## transition state of the gas-phase ligand exchange SiH(N(CH3)2)3 + GeH4 → SiH2(N(CH3)2)2 + GeH3N(CH3)2, on the S = 0 spin surface
ωB97X-D3(BJ) results
breaking silicon–nitrogen bond distance: 1.86 angstrom
MBO of the breaking Si–N bond: 0.76
breaking germanium–hydrogen bond distance: 1.72 angstrom
MBO of the breaking Ge–H bond: 0.50
bond-forming Si···H distance: 1.76 angstrom
MBO of the forming Si–H bond: 0.36

## an intermediate of the gas-phase ligand exchange Zr(N(CH3)2)4 + SiH2Cl2 → Zr(N(CH3)2)3Cl + SiH2ClN(CH3)2, singlet, with both the old and the new bonds
ωB97X-D3(BJ) results
Si–N separation for the bond created by the reaction: 1.95 angstrom
silicon-nitrogen bond order from Mayer analysis for the bond that the reaction forms: 0.64

## the fourth transition state in the aqueous cleavage of the Si-N bond of SiF3-NHSiH3 (a cluster model of silicon nitride) by water, 2 further explicit waters, in pure water, associative path; at this point: H transfer
B3LYP-D4/C-PCM results
Si–N(leaving group) distance: 1.786 angstrom
abs(ν_imag): 449 cm^-1

## the transition state of the gas-phase addition WO2Cl2 + SiH3N(CH3)2 → WO(N(CH3)2)(SiH3O)Cl2, singlet path
ωB97X-D3(BJ) results
breaking silicon–nitrogen bond distance: 2.00 angstrom
MBO of the breaking Si–N bond: 0.61
bond-forming W···N distance: 2.14 angstrom
MBO of the forming W–N bond: 0.64
bond-forming Si···O distance: 1.86 angstrom
MBO of the forming Si–O bond: 0.64

## second intermediate in the aqueous cleavage of the Si-N bond of SiCl(OH)2-NHSiH3 (a cluster model of nitride with leftover Cl) by HF2⁻ with NH4⁺, 3 further explicit waters, etchant at 1 mol/L, its parts already together, associative path; at this point: adduct
B3LYP-D4/C-PCM results
Si–N(leaving group) distance: 1.909 angstrom
interatomic distance between Si and F in the new bond: 1.628 angstrom
angle between the newly bound group and the leaving group at the reaction center: 90 degrees

## first transition state in the aqueous cleavage of the Si-N bond of Si(OSiH3)3-NHSiH3 (a cluster model of silicon oxynitride) by OH⁻ with N(CH3)4⁺, 3 further explicit waters, etchant at 1 mol/L, its parts already together, associative path; at this point: Si-O forms
B3LYP-D4/C-PCM results
Si–N(leaving group) distance: 1.703 angstrom
abs(ν_imag): 113 cm^-1
d(Si–O) of the forming bond: 2.516 angstrom
angle of the bond being formed to the leaving-group bond: 77 degrees

## first transition state in the aqueous cleavage of the Si-N bond of Si(NH2)(OH)2-NH2 (a cluster model of silicon nitride) by two HF, 3 further explicit waters, etchant at 1 mol/L, its parts already together, associative path; at this point: Si-F forms
B3LYP-D4/C-PCM results
Si–N(leaving group) distance: 1.849 angstrom
abs(ν_imag): 98 cm^-1
d(Si–F) of the forming bond: 2.453 angstrom
angle of the bond being formed to the leaving-group bond: 172 degrees

## third intermediate in the aqueous cleavage of the Si-N bond of Si(NH2)2(OH)-NHSiH3 (a cluster model of silicon nitride) by water, 1 further explicit water, in pure water, associative path; at this point: adduct
B3LYP-D4/C-PCM results
Si–N(leaving group) distance: 2.055 angstrom

## third transition state for Si–N bond cleavage by aqueous H2PO4⁻ in the silicon nitride cluster model Si(NH2)F2-N(SiH3)2, 3 further explicit waters, etchant at 1 mol/L, associative path; at this point: Si-O forms
B3LYP-D4/C-PCM results
Si–N(leaving group) distance: 1.732 angstrom
abs(ν_imag): 69 cm^-1
d(Si–O) of the forming bond: 3.010 angstrom
angle of the bond being formed to the leaving-group bond: 174 degrees

## second intermediate in the aqueous cleavage of the Si-N bond of Si(NHSiH3)F2-NHSiH3 (a cluster model of silicon nitride) by two HF, 3 further explicit waters, etchant at 1 mol/L, its parts already together, associative path; at this point: adduct
B3LYP-D4/C-PCM results
Si–N(leaving group) distance: 1.850 angstrom

## TS1 for Si–N bond cleavage in SiF3-NHCH3 (SiCN cluster model) by aqueous OH⁻, 3 further explicit waters, etchant at 1 mol/L, associative path; at this point: Si-O forms
B3LYP-D4/C-PCM results
Si–N(leaving group) distance: 1.654 angstrom
abs(ν_imag): 66 cm^-1
d(Si–O) of the forming bond: 2.988 angstrom
angle of the bond being formed to the leaving-group bond: 82 degrees

## first transition state in the aqueous cleavage of the Si-N bond of Si(OSi(OH)3)(OH)2-NHSiH3 (a cluster model of nitride with silica on it) by HF with HCl, 3 further explicit waters, etchant at 1 mol/L, its parts already together, associative path; at this point: Si-F forms and H transfer
B3LYP-D4/C-PCM results
Si–N(leaving group) distance: 1.862 angstrom
abs(ν_imag): 234 cm^-1
d(Si–F) of the forming bond: 2.312 angstrom
angle of the bond being formed to the leaving-group bond: 175 degrees

## the first transition state in the aqueous cleavage of the Si-N bond of Si(OH)3-NH2 (a cluster model of silicon nitride) by OH⁻, 2 further explicit waters, etchant at 1 mol/L, associative path; at this point: Si-O forms
B3LYP-D4/C-PCM results
Si–N(leaving group) distance: 1.714 angstrom
abs(ν_imag): 157 cm^-1
d(Si–O) of the forming bond: 2.406 angstrom
angle of the bond being formed to the leaving-group bond: 81 degrees

## protonolysis reaction SiBr4(g) + (CH3)2NNH2(g) → SiBr3NHN(CH3)2(g) + HBr(g)
ωB97X-D3(BJ) results
Si-N distance (new bond, first product): 1.68 angstrom
Si–N Mayer bond order in the first product (new bond): 1.33
Hirshfeld stockholder charge on the first product's silicon atom: 0.32 e
H-Br distance (new bond, second product): 1.42 angstrom
H–Br Mayer bond order in the second product (new bond): 0.99

## first transition state in the aqueous cleavage of the Si-N bond of Si(OSiH3)(NH2)2-NHSiH3 (a cluster model of silicon oxynitride) by H2PO4⁻, 3 further explicit waters, etchant at 1 mol/L, associative path; at this point: Si-O forms
B3LYP-D4/C-PCM results
Si–N(leaving group) distance: 1.699 angstrom
abs(ν_imag): 48 cm^-1
d(Si–O) of the forming bond: 2.716 angstrom
angle of the bond being formed to the leaving-group bond: 74 degrees

## transition state of the gas-phase protolysis SiH(N(CH3)2)3 + HCl → SiHCl(N(CH3)2)2 + HN(CH3)2, on the S = 0 spin surface
ωB97X-D3(BJ) results
breaking silicon–nitrogen bond distance: 2.08 angstrom
MBO of the breaking Si–N bond: 0.58
breaking hydrogen–chlorine bond distance: 2.22 angstrom
MBO of the breaking H–Cl bond: 0.08
bond-forming Si···Cl distance: 2.31 angstrom
MBO of the forming Si–Cl bond: 0.83